formula, system, functional, remark, result
SiO2 film on the Si(110) substrate, Si atom (bonded to 4 Si at 2.36 to 2.52 Å; 3.5 Å from the defect's centre; 8.5 Å into the Si from the interface) at a Si vacancy (charge 0; 6.7 Å into the Si from the interface) in a stack, HSE06 ΔSCF, atoms' shifts narrowly missed their lab check; one small model of the interface; the frozen core made Si's shifts 12% too large in test molecules, ΔE_B(Si 2p) relative to the same atom in the defect-free system 0.19 eV
Si, "In–H complex (In_Si–H_i), charge 0, atom: Si with 3 Si at 2.33 Å and 1 In at 2.51 Å, 2.5 Å from the defect", HSE06 ΔSCF on r2SCAN geometries, such values missed their lab check; one k-point can split like atoms by about 0.3 eV; the frozen core may make Si's shifts 10 to 20% too large, Si 2p core-level binding energy shift from the defect-free crystal -0.47 eV